Calculated properties

r²SCAN+rVV10 on rescaled r²SCAN geometries gives O_i in hexagonal NbB2 (No. 191) (p(H2O) = p(H2) = 1 bar, assuming no compound formation) (remark: not checked against measurements; the real crystal is probably full of vacancies, unlike this ideal one) a log₁₀ ceq (dissolved O atoms per host atom, T = 100 °C) of -55.3, a log₁₀ ceq (dissolved O atoms per host atom, T = 400 °C) of -31.6 and a log₁₀ ceq (dissolved O atoms per host atom, T = 800 °C) of -20.5.